Relaxed structures from a DFT study of C on Si's site next to C on Si's site in SiC (P63mc)

They can include metastable forms and reference structures, such as a clean host or a free molecule. Learned potentials proposed many of the starting structures, and made any amorphous part.

A periodic cell (C202Si198, charge +2), relaxed in r2SCAN:
400
Lattice="15.3893 0 0 -7.6947 13.3275 0 0 0 20.1545" pbc="T T T"
Si 9.232 -0.001 0.002
Si -1.537 2.663 0
Si 1.54 2.663 0.002
Si 4.615 2.664 0.001
Si 7.693 2.664 0
Si 10.773 2.664 0.001
Si -3.077 5.331 -0.001
Si 0.001 5.33 0.002
Si 3.078 5.331 0.004
Si 6.155 5.331 0
Si -1.539 7.998 -0.002
Si 1.539 7.998 0.003
Si 4.617 7.998 0.001
Si -0.002 10.663 0.001
Si 3.078 10.662 0.002
Si 4.618 13.326 0
C -1.536 2.66 1.893
C 1.541 2.658 1.897
C 4.614 2.659 1.896
C 7.692 2.661 1.892
C 10.772 2.662 1.891
C 0.002 5.326 1.894
C 3.078 5.327 1.896
C 6.154 5.327 1.892
C 9.233 5.327 1.888
C 12.312 5.327 1.889
C -1.54 7.994 1.891
C 1.539 7.996 1.893
C 4.617 7.996 1.893
C 7.694 7.992 1.883
C 10.772 7.992 1.883
C -3.079 10.659 1.886
C -0.004 10.662 1.895
C 3.077 10.661 1.894
C 6.154 10.663 1.888
C 9.231 10.659 1.884
C -7.694 13.325 1.889
C -4.617 13.322 1.889
C -1.543 13.324 1.892
C 1.536 13.325 1.895
C 4.618 13.325 1.894
Si 0.001 1.771 2.525
Si 3.078 1.767 2.526
Si 6.154 1.772 2.523
Si 9.232 1.774 2.52
Si 12.312 1.774 2.521
Si -1.538 4.438 2.52
Si 1.54 4.436 2.524
Si 4.616 4.436 2.524
Si 7.694 4.438 2.518
Si 10.772 4.439 2.517
Si -3.079 7.103 2.515
Si 0.001 7.104 2.519
Si 3.078 7.106 2.521
Si 6.155 7.104 2.518
Si 9.232 7.104 2.512
Si -4.617 9.767 2.508
Si -1.542 9.77 2.52
Si 1.537 9.773 2.523
Si 4.616 9.774 2.522
Si 7.688 9.768 2.506
Si -6.158 12.436 2.512
Si -3.08 12.433 2.519
Si -0.005 12.438 2.526
Si 3.077 12.438 2.523
Si 6.159 12.438 2.524
C 0.004 1.766 4.432
C 3.078 1.755 4.438
C 6.151 1.769 4.426
C 9.232 1.773 4.419
C 12.313 1.773 4.419
C -1.537 4.435 4.419
C 1.543 4.429 4.427
C 4.615 4.43 4.427
C 7.693 4.435 4.417
C 10.773 4.437 4.415
C -3.079 7.1 4.416
C 0.002 7.1 4.418
C 3.079 7.105 4.42
C 6.154 7.101 4.419
C 9.231 7.101 4.413
C -4.622 9.763 4.406
C -1.545 9.767 4.424
C 1.534 9.774 4.423
C 4.617 9.775 4.425
C 7.683 9.762 4.401
C -6.158 12.43 4.414
C -3.082 12.426 4.426
C -0.011 12.439 4.432
C 3.076 12.439 4.423
C 6.164 12.439 4.433
Si 9.229 -0.001 5.043
Si 12.313 -0.001 5.043
Si 7.694 2.659 5.038
Si 10.772 2.661 5.037
Si 13.851 2.658 5.041
Si 0.003 5.322 5.038
Si 3.079 5.327 5.039
Si 6.156 5.323 5.038
Si 9.233 5.323 5.032
Si 12.312 5.322 5.035
Si -1.538 7.986 5.034
Si 1.539 7.994 5.038
Si 4.617 7.995 5.038
Si 7.694 7.99 5.031
Si 10.77 7.986 5.029
Si -3.089 10.648 5.038
Si 9.219 10.646 4.995
Si -0.008 10.66 5.044
Si 3.075 10.663 5.042
Si 6.16 10.661 5.044
Si -4.621 13.298 5.044
Si 1.542 2.65 5.051
Si 4.615 2.651 5.05
Si -7.683 13.32 5.059
Si -1.553 13.325 5.054
C 9.223 0 6.937
C 12.319 -0.001 6.937
C -1.532 2.653 6.936
C 7.689 2.657 6.932
C 10.773 2.659 6.93
C 0.008 5.317 6.933
C 3.081 5.331 6.933
C 6.155 5.322 6.935
C 9.233 5.322 6.926
C 12.313 5.321 6.93
C -1.533 7.98 6.927
C 1.54 7.996 6.931
C 4.62 7.998 6.932
C 7.697 7.991 6.934
C 10.769 7.986 6.929
C -3.102 10.637 6.95
C 9.201 10.63 6.868
C -0.019 10.662 6.94
C 3.076 10.665 6.936
C 6.169 10.664 6.949
C 1.553 2.643 6.957
C 4.605 2.642 6.957
C -7.663 13.315 6.987
C -4.627 13.263 6.97
C -1.573 13.326 6.97
Si 9.236 8.893 7.531
Si -4.687 11.458 7.545
Si 1.592 0.87 7.603
Si 4.56 0.864 7.599
Si 7.678 0.884 7.566
Si 10.772 0.885 7.56
Si 13.866 0.877 7.568
Si 0.007 3.539 7.558
Si 6.154 3.543 7.557
Si 9.233 3.545 7.556
Si 12.314 3.543 7.557
Si 3.08 3.562 7.563
Si -1.533 6.203 7.555
Si 1.541 6.22 7.558
Si 4.621 6.222 7.557
Si 7.701 6.214 7.55
Si 10.771 6.207 7.551
Si -3.071 8.852 7.551
Si -0.001 8.881 7.557
Si 3.079 8.887 7.558
Si 6.158 8.883 7.558
Si -1.569 11.541 7.566
Si 7.727 11.522 7.584
Si 1.529 11.55 7.56
Si 4.622 11.551 7.561
C 10.766 6.225 9.449
C 7.722 6.254 9.449
C -3.049 8.829 9.449
C 7.638 0.881 9.462
C 10.775 0.883 9.458
C 13.923 0.855 9.462
C 0.02 3.526 9.457
C 9.23 3.549 9.455
C 12.321 3.54 9.456
C 3.083 3.579 9.463
C 6.154 3.551 9.456
C -1.526 6.197 9.453
C 1.542 6.227 9.456
C 4.626 6.232 9.455
C 0.003 8.887 9.455
C 3.085 8.892 9.455
C 6.168 8.895 9.455
C 9.301 9.031 9.457
C -4.909 11.02 9.456
C -1.632 11.544 9.462
C 7.873 11.458 9.532
C 1.521 11.552 9.457
C 4.65 11.553 9.457
C 1.771 0.813 9.569
C 4.402 0.825 9.566
Si 9.216 -0.001 10.082
Si -1.524 2.649 10.086
Si 1.568 2.709 10.11
Si 4.601 2.719 10.108
Si 7.692 2.661 10.085
Si 10.775 2.661 10.081
Si -3.072 5.325 10.079
Si 0.015 5.325 10.084
Si 9.239 5.329 10.081
Si 3.083 5.362 10.085
Si 6.159 5.354 10.084
Si -4.593 8 10.087
Si -1.508 7.972 10.083
Si 1.545 8.007 10.081
Si 4.62 8.009 10.082
Si 7.692 8.041 10.092
Si -3.125 10.575 10.113
Si -0.026 10.661 10.082
Si 3.083 10.668 10.08
Si 6.192 10.66 10.094
C 9.186 10.739 10.14
Si -7.603 13.293 10.119
Si -1.605 13.315 10.112
Si 4.639 13.324 10.083
C 3.088 0.44 10.238
C 3.085 0.056 11.715
C -6.164 10.679 11.757
C -0.006 0.016 11.972
C 6.162 0.011 11.973
C 9.231 0.006 11.967
C 12.314 0.007 11.967
C -1.536 2.671 11.968
C 1.54 2.684 11.974
C 4.625 2.687 11.973
C 7.697 2.673 11.969
C 10.774 2.669 11.967
C -3.076 5.335 11.965
C 0.003 5.336 11.968
C 3.083 5.344 11.97
C 6.166 5.346 11.966
C 9.237 5.336 11.965
C -4.613 7.999 11.958
C -1.535 7.999 11.967
C 1.541 8.004 11.967
C 4.621 8.007 11.966
C 7.708 8.014 11.957
C -3.09 10.667 11.964
C -0.009 10.669 11.965
C 3.077 10.671 11.965
C 6.152 10.672 11.966
Si -4.636 9.781 12.549
Si -6.154 12.462 12.492
Si -3.074 12.464 12.536
Si -0.005 1.794 12.606
Si 3.082 1.836 12.593
Si 6.168 1.791 12.607
Si 9.237 1.782 12.603
Si 12.311 1.783 12.603
Si -1.538 4.449 12.602
Si 10.775 4.445 12.601
Si 1.54 4.469 12.613
Si 4.625 4.472 12.61
Si 7.701 4.45 12.603
Si -3.072 7.11 12.6
Si 0.005 7.116 12.605
Si 3.08 7.123 12.605
Si 6.158 7.123 12.599
Si 9.239 7.11 12.595
Si -1.536 9.775 12.602
Si 1.538 9.781 12.598
Si 4.613 9.782 12.601
Si 7.697 9.797 12.557
Si 0.006 12.442 12.603
Si 3.077 12.447 12.599
Si 6.148 12.446 12.601
C -4.634 9.784 14.447
C -6.134 12.443 14.409
C -3.093 12.457 14.438
C 0.002 1.786 14.489
C 3.08 1.776 14.471
C 6.159 1.786 14.49
C 9.235 1.782 14.494
C 12.313 1.783 14.493
C -1.537 4.448 14.493
C 7.696 4.449 14.493
C 10.774 4.447 14.492
C 1.542 4.451 14.497
C 4.62 4.453 14.495
C -3.078 7.114 14.489
C 0.002 7.114 14.494
C 3.08 7.117 14.495
C 6.161 7.119 14.488
C 9.235 7.112 14.483
C -1.544 9.78 14.487
C 1.537 9.781 14.491
C 4.619 9.781 14.49
C 7.709 9.792 14.455
C -0.002 12.444 14.491
C 3.078 12.445 14.491
C 6.158 12.447 14.486
Si 0.009 0.003 15.09
Si 3.078 0.001 15.094
Si 6.152 0.007 15.102
Si 9.234 0.005 15.12
Si 12.311 0.006 15.118
Si -1.541 2.672 15.12
Si 1.537 2.673 15.116
Si 4.624 2.674 15.115
Si 7.699 2.673 15.121
Si 10.774 2.67 15.12
Si -3.078 5.336 15.119
Si -0.001 5.338 15.123
Si 3.08 5.342 15.125
Si 6.162 5.341 15.121
Si 9.236 5.335 15.117
Si -4.619 8.004 15.102
Si -1.54 8.002 15.118
Si 1.54 8.004 15.121
Si 4.619 8.006 15.12
Si 7.702 8.009 15.104
Si -6.151 10.674 15.089
Si -3.089 10.672 15.085
Si -0.001 10.667 15.118
Si 3.078 10.669 15.118
Si 6.16 10.67 15.106
C 0.009 0 16.982
C 3.076 0.003 16.982
C 6.15 0.001 16.991
C 9.233 0.002 17.005
C 12.313 0.002 17.003
C -1.536 2.668 17.004
C 1.543 2.668 16.999
C 4.614 2.669 16.999
C 7.694 2.669 17.005
C 10.773 2.668 17.006
C -3.076 5.335 17.004
C 0.001 5.335 17.008
C 3.079 5.336 17.009
C 6.156 5.337 17.005
C 9.234 5.335 17.002
C -4.617 8.005 16.99
C -1.538 8.001 17.003
C 1.54 8.001 17.007
C 4.618 8.001 17.005
C 7.696 8.005 16.992
C -6.155 10.672 16.98
C -3.083 10.669 16.979
C -0.001 10.665 17.003
C 3.078 10.665 17.004
C 6.159 10.665 16.994
Si 1.54 0.89 17.628
Si 4.615 0.89 17.628
Si 7.692 0.889 17.633
Si 10.773 0.89 17.638
Si 13.854 0.889 17.628
Si 0.001 3.557 17.637
Si 3.078 3.558 17.638
Si 6.156 3.558 17.636
Si 9.234 3.557 17.638
Si 12.312 3.556 17.638
Si -1.539 6.223 17.638
Si 1.539 6.224 17.641
Si 4.618 6.225 17.64
Si 7.696 6.225 17.632
Si 10.774 6.225 17.631
Si -3.078 8.891 17.625
Si 0 8.888 17.638
Si 3.079 8.889 17.638
Si 6.157 8.89 17.632
Si 9.234 8.893 17.622
Si -4.618 11.555 17.622
Si -1.542 11.552 17.626
Si 1.538 11.553 17.638
Si 4.618 11.552 17.633
Si 7.696 11.554 17.624
C 1.54 0.888 19.525
C 4.615 0.888 19.525
C 7.692 0.887 19.529
C 10.772 0.887 19.534
C 13.853 0.887 19.526
C 0.003 3.553 19.533
C 3.078 3.554 19.533
C 6.153 3.554 19.532
C 9.233 3.553 19.532
C 12.313 3.553 19.533
C -1.538 6.22 19.533
C 1.54 6.22 19.535
C 4.617 6.221 19.534
C 7.694 6.221 19.527
C 10.773 6.221 19.526
C -3.078 8.887 19.522
C 0 8.886 19.533
C 3.078 8.886 19.533
C 6.156 8.887 19.528
C 9.234 8.888 19.52
C -4.617 11.551 19.52
C -1.542 11.551 19.524
C 1.538 11.55 19.533
C 4.617 11.55 19.528
C 7.695 11.552 19.522
Si -4.617 7.997 20.146
Si 7.695 7.997 20.147
Si -6.156 10.663 20.145
Si -3.079 10.662 20.148
Si -4.617 13.326 20.149
Si 0 -0.001 20.15
Si 9.233 5.331 20.151
Si 6.155 10.664 20.15
Si -1.541 13.326 20.152

A periodic cell (C202Si198, charge +1, net moment 1 μB), relaxed in r2SCAN:
400
Lattice="15.3893 0 0 -7.6947 13.3275 0 0 0 20.1545" pbc="T T T"
Si 9.232 -0.001 0.001
Si -1.537 2.663 0
Si 1.54 2.663 0.001
Si 4.615 2.664 0
Si 7.693 2.664 0
Si 10.773 2.664 0.001
Si -3.078 5.331 0
Si 0 5.331 0.002
Si 3.078 5.331 0.003
Si 6.155 5.332 0
Si -1.541 7.998 -0.001
Si 1.538 7.998 0.003
Si 4.617 7.998 0.002
Si -0.002 10.663 0.001
Si 3.078 10.662 0.002
Si 4.619 13.326 -0.001
C -1.537 2.661 1.893
C 1.54 2.66 1.895
C 4.614 2.661 1.894
C 7.692 2.662 1.892
C 10.772 2.663 1.891
C 0 5.328 1.893
C 3.077 5.328 1.895
C 6.154 5.328 1.892
C 9.233 5.329 1.889
C 12.311 5.329 1.891
C -1.541 7.995 1.891
C 1.538 7.997 1.893
C 4.617 7.997 1.893
C 7.694 7.993 1.885
C 10.771 7.994 1.885
C -3.08 10.66 1.887
C -0.003 10.663 1.894
C 3.077 10.662 1.893
C 6.155 10.663 1.889
C 9.232 10.659 1.885
C -7.694 13.325 1.889
C -4.617 13.323 1.889
C -1.543 13.325 1.891
C 1.536 13.326 1.894
C 4.619 13.325 1.893
Si 0.001 1.771 2.526
Si 3.077 1.769 2.525
Si 6.153 1.773 2.524
Si 9.232 1.775 2.521
Si 12.312 1.775 2.522
Si -1.539 4.439 2.522
Si 1.539 4.437 2.525
Si 4.616 4.438 2.524
Si 7.693 4.44 2.52
Si 10.772 4.44 2.519
Si -3.081 7.106 2.521
Si -0.001 7.106 2.521
Si 3.077 7.108 2.522
Si 6.156 7.106 2.521
Si 9.232 7.106 2.518
Si -4.617 9.769 2.514
Si -1.542 9.772 2.523
Si 1.537 9.774 2.523
Si 4.617 9.775 2.523
Si 7.691 9.769 2.514
Si -6.157 12.436 2.517
Si -3.08 12.434 2.521
Si -0.005 12.439 2.527
Si 3.077 12.439 2.524
Si 6.16 12.438 2.526
C 0.004 1.768 4.431
C 3.077 1.761 4.432
C 6.151 1.772 4.425
C 9.231 1.775 4.419
C 12.313 1.774 4.419
C -1.539 4.437 4.42
C 1.54 4.432 4.426
C 4.614 4.433 4.426
C 7.692 4.438 4.417
C 10.771 4.438 4.417
C -3.082 7.104 4.42
C -0.001 7.103 4.419
C 3.077 7.107 4.419
C 6.155 7.104 4.421
C 9.231 7.103 4.417
C -4.62 9.766 4.411
C -1.545 9.77 4.423
C 1.535 9.775 4.423
C 4.618 9.776 4.424
C 7.688 9.765 4.408
C -6.156 12.43 4.416
C -3.081 12.43 4.423
C -0.01 12.441 4.431
C 3.077 12.44 4.423
C 6.164 12.439 4.433
Si 9.23 0 5.045
Si 12.314 -0.001 5.045
Si 7.693 2.662 5.04
Si 10.772 2.662 5.039
Si 13.851 2.659 5.043
Si 0 5.325 5.041
Si 3.077 5.329 5.041
Si 6.154 5.326 5.041
Si 9.232 5.326 5.037
Si 12.309 5.326 5.04
Si -1.542 7.991 5.04
Si 1.536 7.996 5.04
Si 4.617 7.996 5.04
Si 7.695 7.993 5.042
Si 10.766 7.992 5.043
Si 9.225 10.648 5.017
Si -3.088 10.654 5.046
Si -0.008 10.662 5.046
Si 3.077 10.663 5.044
Si 6.162 10.66 5.048
Si -4.619 13.306 5.046
Si 6.141 0 5.056
Si 1.542 2.653 5.051
Si 4.613 2.654 5.05
Si -7.681 13.32 5.063
C 9.225 0.001 6.937
C 12.321 -0.001 6.937
C -1.533 2.654 6.936
C 7.689 2.66 6.932
C 10.773 2.66 6.93
C 0.003 5.321 6.933
C 3.077 5.333 6.932
C 6.153 5.324 6.934
C 9.231 5.324 6.928
C 12.31 5.324 6.932
C -1.541 7.987 6.931
C 1.536 7.998 6.931
C 4.616 7.997 6.931
C 7.696 7.993 6.94
C 10.761 7.994 6.942
C 9.216 10.639 6.887
C -3.098 10.65 6.947
C -0.015 10.665 6.939
C 3.078 10.665 6.936
C 6.169 10.662 6.947
C 6.124 0.004 6.968
C 1.551 2.648 6.955
C 4.605 2.648 6.955
C -7.662 13.316 6.984
C -4.622 13.28 6.953
Si 1.596 0.872 7.6
Si 4.558 0.869 7.595
Si 7.679 0.886 7.567
Si 10.774 0.885 7.561
Si 13.87 0.876 7.569
Si 0.005 3.542 7.559
Si 6.152 3.545 7.558
Si 9.233 3.548 7.558
Si 12.313 3.545 7.559
Si 3.078 3.564 7.563
Si -1.539 6.21 7.558
Si 1.537 6.222 7.559
Si 4.617 6.222 7.559
Si 7.696 6.216 7.558
Si 10.767 6.215 7.558
Si -3.081 8.869 7.563
Si -0.006 8.884 7.56
Si 3.076 8.887 7.56
Si 6.156 8.881 7.563
Si 9.226 8.903 7.576
Si -4.674 11.49 7.579
Si -1.566 11.545 7.569
Si 4.626 11.549 7.562
Si 7.733 11.518 7.589
Si 1.532 11.551 7.562
C 13.93 0.849 9.461
C 7.644 0.883 9.462
C 10.781 0.881 9.457
C 0.019 3.527 9.457
C 6.149 3.542 9.457
C 9.231 3.547 9.456
C 12.322 3.54 9.457
C 3.081 3.58 9.462
C -1.533 6.203 9.455
C 1.537 6.227 9.456
C 4.62 6.228 9.456
C 7.706 6.234 9.454
C 10.759 6.231 9.453
C -3.069 8.852 9.457
C -0.007 8.889 9.456
C 3.078 8.89 9.456
C 6.155 8.883 9.457
C 9.221 9.031 9.51
C -4.834 11.178 9.454
C 7.886 11.438 9.518
C 4.656 11.548 9.456
C -1.609 11.55 9.462
C 1.528 11.551 9.457
C 1.772 0.822 9.567
C 4.405 0.826 9.563
Si -1.522 2.643 10.083
Si 1.568 2.701 10.106
Si 4.598 2.71 10.105
Si 7.692 2.661 10.084
Si 10.776 2.659 10.079
Si 0.008 5.326 10.082
Si 6.157 5.344 10.081
Si 9.233 5.329 10.079
Si 12.309 5.33 10.078
Si 3.079 5.359 10.084
Si -4.631 8.021 10.081
Si -1.532 7.982 10.081
Si 1.536 8.008 10.079
Si 4.617 8.006 10.08
Si 7.696 8.025 10.085
Si -3.136 10.617 10.094
Si 6.208 10.65 10.084
C 9.23 10.616 10.069
Si -0.024 10.665 10.079
Si 3.089 10.666 10.078
Si -7.587 13.267 10.108
Si -1.6 13.315 10.108
Si 1.526 13.325 10.08
Si 4.646 13.319 10.08
C 3.09 0.427 10.231
C 3.087 0.063 11.718
C -6.147 10.658 11.743
C 0.001 0.007 11.966
C 6.164 0.012 11.972
C 9.234 0.005 11.967
C 12.318 0.003 11.965
C -1.534 2.666 11.967
C 1.539 2.684 11.973
C 4.623 2.687 11.974
C 7.697 2.671 11.969
C 10.775 2.666 11.967
C -3.078 5.332 11.965
C 0 5.336 11.968
C 3.079 5.342 11.971
C 6.16 5.34 11.967
C 9.235 5.332 11.966
C -4.615 7.994 11.961
C -1.54 8 11.967
C 1.538 8.003 11.967
C 4.617 8.003 11.967
C 7.696 7.999 11.964
C -3.085 10.669 11.961
C -0.006 10.668 11.964
C 3.08 10.668 11.965
C 6.159 10.665 11.962
Si -4.633 9.779 12.542
Si 7.711 9.787 12.543
Si -6.144 12.438 12.469
Si -3.076 12.461 12.531
Si -0.001 1.783 12.599
Si 3.081 1.828 12.587
Si 6.165 1.789 12.604
Si 9.237 1.78 12.601
Si 12.313 1.778 12.599
Si -1.54 4.446 12.598
Si 7.699 4.449 12.601
Si 10.774 4.444 12.599
Si 1.538 4.465 12.609
Si 4.622 4.468 12.608
Si -3.077 7.109 12.595
Si 0 7.116 12.601
Si 3.078 7.121 12.603
Si 6.157 7.119 12.599
Si 9.235 7.109 12.593
Si -1.54 9.778 12.596
Si 1.539 9.78 12.596
Si 4.619 9.778 12.596
Si 0.006 12.441 12.6
Si 3.081 12.444 12.595
Si 6.157 12.438 12.593
C -4.629 9.78 14.448
C -6.131 12.436 14.402
C -3.092 12.456 14.438
C 0.003 1.781 14.485
C 3.079 1.773 14.469
C 6.158 1.785 14.49
C 9.235 1.78 14.494
C 12.314 1.78 14.492
C -1.537 4.445 14.491
C 1.541 4.449 14.496
C 7.695 4.447 14.493
C 10.774 4.445 14.492
C 4.617 4.451 14.496
C -3.078 7.111 14.488
C 0 7.113 14.493
C 3.078 7.115 14.495
C 6.157 7.115 14.491
C 9.234 7.109 14.485
C -1.542 9.779 14.486
C 1.538 9.779 14.49
C 4.62 9.779 14.489
C 7.711 9.788 14.452
C -0.001 12.443 14.49
C 3.08 12.443 14.49
C 6.16 12.443 14.482
Si 6.151 0.005 15.099
Si 9.235 0.003 15.117
Si 12.314 0.003 15.114
Si -1.539 2.669 15.116
Si 1.537 2.67 15.111
Si 4.621 2.671 15.112
Si 7.699 2.671 15.119
Si 10.774 2.668 15.118
Si -3.078 5.334 15.116
Si -0.002 5.337 15.12
Si 3.079 5.34 15.123
Si 6.159 5.339 15.12
Si 9.235 5.334 15.116
Si -4.619 8.002 15.099
Si -1.541 8.001 15.115
Si 1.538 8.003 15.119
Si 4.619 8.003 15.118
Si 7.701 8.007 15.1
Si -6.149 10.67 15.083
Si -3.088 10.67 15.082
Si -0.001 10.666 15.115
Si 3.08 10.666 15.115
Si 6.164 10.666 15.1
Si -7.682 13.325 15.082
Si -4.618 13.325 15.088
C 3.075 0.001 16.98
C 6.15 0 16.99
C 9.234 0.001 17.004
C 12.314 0.001 17.001
C -1.536 2.667 17.003
C 1.543 2.667 16.998
C 4.614 2.667 16.998
C 7.694 2.668 17.005
C 10.774 2.667 17.006
C -3.077 5.333 17.004
C 0.001 5.334 17.007
C 3.078 5.335 17.008
C 6.156 5.335 17.006
C 9.234 5.334 17.003
C -4.617 8.003 16.99
C -1.539 8 17.002
C 1.539 8 17.007
C 4.617 8 17.005
C 7.696 8.004 16.992
C -6.154 10.67 16.978
C -3.082 10.669 16.979
C -0.001 10.664 17.002
C 3.078 10.664 17.003
C 6.16 10.663 16.992
C -7.684 13.325 16.979
Si 1.541 0.888 17.625
Si 4.614 0.889 17.625
Si 7.693 0.888 17.632
Si 10.774 0.889 17.637
Si 13.856 0.887 17.625
Si 0.002 3.556 17.635
Si 3.078 3.557 17.636
Si 6.156 3.556 17.635
Si 9.235 3.556 17.637
Si 12.313 3.555 17.637
Si -1.539 6.223 17.637
Si 1.539 6.223 17.639
Si 4.617 6.224 17.639
Si 7.696 6.225 17.632
Si 10.773 6.224 17.63
Si -3.079 8.891 17.624
Si -0.001 8.888 17.637
Si 3.078 8.888 17.637
Si 6.157 8.889 17.631
Si 9.234 8.892 17.621
Si -4.618 11.553 17.62
Si -1.542 11.552 17.625
Si 1.539 11.552 17.636
Si 4.62 11.551 17.631
Si 7.698 11.552 17.622
C 1.54 0.888 19.524
C 4.614 0.888 19.524
C 7.692 0.887 19.529
C 10.773 0.887 19.533
C 13.854 0.886 19.524
C 0.002 3.553 19.531
C 3.077 3.554 19.532
C 6.153 3.553 19.531
C 9.233 3.553 19.532
C 12.313 3.553 19.532
C -1.538 6.22 19.532
C 1.539 6.221 19.535
C 4.616 6.221 19.534
C 7.694 6.221 19.528
C 10.773 6.221 19.527
C -3.079 8.888 19.523
C -0.001 8.886 19.533
C 3.078 8.886 19.533
C 6.156 8.887 19.528
C 9.233 8.887 19.52
C 4.618 11.55 19.528
C -4.617 11.551 19.52
C -1.541 11.551 19.524
C 1.538 11.55 19.532
C 7.696 11.551 19.521
Si -4.617 7.998 20.148
Si 7.695 7.997 20.149
Si -6.156 10.662 20.147
Si -3.079 10.663 20.149
Si -4.617 13.326 20.15
Si 9.233 5.332 20.152
Si 6.156 10.663 20.151
Si -7.693 13.326 20.15
Si -1.541 13.326 20.152
